Sr3NiCu2 in P-3m1 by DFT (r2SCAN) (remark: the magnetic order is undecided) → largest atomic moment 0.33 μB, magnetisation 0.01 T, size of the spin polarisation at Fermi level 10 %, lead of parallel spins over the best other order 1 meV per magnetic atom
WCr in Pm-3m by DFT (r2SCAN) (remark: the magnetic order is undecided) → largest atomic moment 0.16 μB, magnetisation 0.03 T, size of the spin polarisation at Fermi level 37 %, lead of parallel spins over the best other order 0.0 meV per magnetic atom
CrNbMo2O10 in Pmc2_1 by r2SCAN+U → largest atomic moment 2.30 μB, magnetisation 0.00 T, lead of parallel spins over the best other order -7 meV per magnetic atom
CrVS3 in P2_1/m by DFT (r2SCAN) → largest atomic moment 2.69 μB, magnetisation 0.00 T, lead of parallel spins over the best other order -17 meV per magnetic atom
CoNiSi in Pnma by DFT (r2SCAN) (remark: the magnetic order is undecided) → largest atomic moment 1.20 μB, magnetisation 0.00 T, size of the spin polarisation at Fermi level 0.00 %, lead of parallel spins over the best other order -2 meV per magnetic atom
Co4Ge in R-3m by DFT (r2SCAN) → largest atomic moment 1.94 μB, magnetisation 1.40 T, size of the spin polarisation at Fermi level 60 %, lead of parallel spins over the best other order 72 meV per magnetic atom
KMg3In5Te12 in P1 by r2SCAN+rVV10 → largest atomic moment 0.22 μB, magnetisation 0.00 T, lead of parallel spins over the best other order -19.7 meV per magnetic atom
MoFe6Sb4 in I4mm by DFT (r2SCAN) → largest atomic moment 2.92 μB, magnetisation 0.94 T, size of the spin polarisation at Fermi level 20 %, lead of parallel spins over the best other order 13 meV per magnetic atom
Ni3Pt7B in Amm2 by DFT (r2SCAN) (remark: the magnetic order is undecided) → largest atomic moment 1.08 μB, magnetisation 0.00 T, size of the spin polarisation at Fermi level 0.00 %, lead of parallel spins over the best other order -1 meV per magnetic atom
Fe2PdCu in P4mm by DFT (r2SCAN) → largest atomic moment 3.13 μB, magnetisation 1.43 T, size of the spin polarisation at Fermi level 70 %, lead of parallel spins over the best other order 25 meV per magnetic atom
Ir4Al5 in I4/mmm by DFT (r2SCAN) (remark: the magnetic order is undecided) → largest atomic moment 0.34 μB, magnetisation 0.10 T, size of the spin polarisation at Fermi level 38 %, lead of parallel spins over the best other order 1 meV per magnetic atom
Mn3O4 in I4_1/amd by hybrid DFT (HSE06) → largest atomic moment 4.05 μB, magnetisation 0.00 T, lead of parallel spins over the best other order -63 meV per magnetic atom [measured: ordered moment = 3.64 μB (hausmannite, for Mn, 4.7 K, octahedral B site), saturation magnetisation = 0.274 T (body-centred tetragonal, 0 K)]
Al2V4O9 in P-3c1 by hybrid DFT (HSE06) (remark: the magnetic order is undecided) → largest atomic moment 1.49 μB, magnetisation 0.00 T, lead of parallel spins over the best other order -22 meV per magnetic atom
MnFe3Pt5 in Cm by DFT (r2SCAN) → largest atomic moment 3.88 μB, magnetisation 1.35 T, size of the spin polarisation at Fermi level 28 %, lead of parallel spins over the best other order 6 meV per magnetic atom
Mg4InV3P16O48 in P-1 by r2SCAN+U (remark: the magnetic order is undecided) → largest atomic moment 2.28 μB, magnetisation 0.05 T, lead of parallel spins over the best other order -2 meV per magnetic atom
Y11AlW12O48 in Cm by r2SCAN+U (remark: the magnetic order is undecided) → largest atomic moment 0.43 μB, magnetisation 0.15 T, lead of parallel spins over the best other order 0.0 meV per magnetic atom
Ti8Ir4PtAu3Zn2 in Amm2 by DFT (r2SCAN) (remark: the magnetic order is undecided) → largest atomic moment 0.56 μB, magnetisation 0.00 T, size of the spin polarisation at Fermi level 0.00 %
MgHg2Cd8RuS12 in P1 by r2SCAN+rVV10 → largest atomic moment 2.45 μB, magnetisation 0.00 T, lead of parallel spins over the best other order -10 meV per magnetic atom
MgNi2O3 in P4/mmm by hybrid DFT (HSE06) → largest atomic moment 1.68 μB, magnetisation 0.00 T, lead of parallel spins over the best other order -114 meV per magnetic atom
Co3Ni2BeGe3 in P63/mmc by DFT (r2SCAN) → largest atomic moment 1.04 μB, magnetisation 0.28 T, size of the spin polarisation at Fermi level 6 %, lead of parallel spins over the best other order 21 meV per magnetic atom
Nb5VGe5 in I222 by DFT (r2SCAN) (remark: the magnetic order is undecided) → largest atomic moment 0.22 μB, magnetisation 0.00 T, size of the spin polarisation at Fermi level 0.00 %, lead of parallel spins over the best other order 0.0 meV per magnetic atom
KSr5Mn6O18 in P6_3/mcm by r2SCAN+U → largest atomic moment 2.50 μB, magnetisation 0.00 T, size of the spin polarisation at Fermi level 0.00 %, lead of parallel spins over the best other order -59 meV per magnetic atom
AlRuO4 in I41md by DFT (r2SCAN) → largest atomic moment 1.41 μB, magnetisation 0.00 T, lead of parallel spins over the best other order -154.1 meV per magnetic atom
NaYMnWO6 in P-1 by DFT (r2SCAN) → largest atomic moment 4.09 μB, magnetisation 0.00 T, lead of parallel spins over the best other order -22 meV per magnetic atom
Na4PtO5 in I4/m by DFT (r2SCAN) (remark: the magnetic order is undecided) → largest atomic moment 0.70 μB, magnetisation 0.00 T, size of the spin polarisation at Fermi level 0.00 %, lead of parallel spins over the best other order -3 meV per magnetic atom
Gd2O3 in R-3m by DFT (r2SCAN) → largest atomic moment 6.83 μB, magnetisation 0.00 T, lead of parallel spins over the best other order -5 meV per magnetic atom
MnZrN2 in Pnma by hybrid DFT (HSE06) → largest atomic moment 4.02 μB, magnetisation 0.00 T
ScTc in Pm-3m by DFT (r2SCAN) (remark: the magnetic order is undecided) → largest atomic moment 0.26 μB, magnetisation 0.00 T, size of the spin polarisation at Fermi level 0.00 %, lead of parallel spins over the best other order -0.6 meV per magnetic atom
Sr2LaCu2O7 in I4/mmm by DFT (r2SCAN) → largest atomic moment 0.33 μB, magnetisation 0.00 T, size of the spin polarisation at Fermi level 0.00 %, lead of parallel spins over the best other order -17 meV per magnetic atom
Ho7Pt3 in P6_3mc by DFT (r2SCAN) (remark: 4f moments left out) → largest atomic moment 0.18 μB, magnetisation 0.10 T, size of the spin polarisation at Fermi level 23 %
CaPaF6 in Fm-3m by DFT (r2SCAN) (remark: the magnetic order is undecided) → largest atomic moment 0.82 μB, magnetisation 0.07 T
Mn5Pt5Sb4 in I-4 by DFT (r2SCAN) (remark: the magnetic order is undecided) → largest atomic moment 4.26 μB, magnetisation 0.00 T, size of the spin polarisation at Fermi level 0.00 %, lead of parallel spins over the best other order -4 meV per magnetic atom